With harmonic transition-state theory on r2SCAN+rVV10//rev-vdW-DF2, we obtain for Zn(C2H5)2(ads) → Zn(C2H5)(ads) + C2H5(ads) on Cl-covered Rh(111), initial Cl coverage 6.0 atoms nm⁻² (1.01 nm² of surface per periodic cell) (remark: the same calculation in rev-vdW-DF2 missed its lab check on clean surfaces' barriers; any barrier to entering the layer is left out; the slab's lower magnetic state isn't used; may be too fast, as any rise to the separated fragments isn't counted) a log10 of the reactive sticking coefficient at 300 °C, neglecting site blocking by the layer of 0.0.
Calculations on the surface reaction MoO2Br2_ads → MoOBr2_ads + O_ads on Mo(110) with 10.7 × 10¹⁴ cm⁻² of preadsorbed Si (1.12 nm² of surface per periodic cell) with harmonic transition-state theory on RPBE//rev-vdW-DF2 (remark: the barrier may be far too high, as the path may not begin at the reactant's lowest pose; only an estimate, as no saddle converged; may be too fast, as any rise to the separated fragments isn't counted) yield a log10 of the reactive sticking probability at 300 °C of -7.6.